[HSE06-D3(BJ)//r2SCAN+rVV10 with a CCSD(T) cluster correction] H-Si(111) surface, reaction Si3H8(g) + H* → Si2H5* + SiH4(g) (exchange with a surface group; the molecule's Si atom gives one of its own H atoms to the leaving group, and takes the surface's) at a surface Si atom, 1.15 nm² cell (remark: not checked against measurements): ΔE_ads of the pre-reaction complex (negative when bound) = -0.43 eV, net energy change from isolated reactants to isolated products = -0.52 eV, energy of reaction with all products still adsorbed, relative to the isolated reactants = -0.75 eV, gaseous product desorption energy = 0.22 eV
[rev-vdW-DF2//r2SCAN+rVV10] α-cristobalite SiO₂(101) surface with a single-silanol density of 4.9 nm⁻², reaction O-SiMe3* + HfCl4 → O-HfCl3* + SiMe3Cl (inhibitor's displacement; following O-H* + SiMe3(NMe2) → O-SiMe3* + HNMe2; the grafted Si is bonded to one O of the surface), 1.63 nm² cell (remark: not checked against measurements): adsorption energy of the reactant before it reacts (negative values mean binding) = -0.88 eV, E(separated products) − E(separated reactants) = -0.15 eV, ΔE_rxn from the separated reactants to the separated products, at the most favourable site found = -0.23 eV, E(adsorbed products) − E(separated reactants), before desorption = -0.47 eV, product desorption energy = 0.32 eV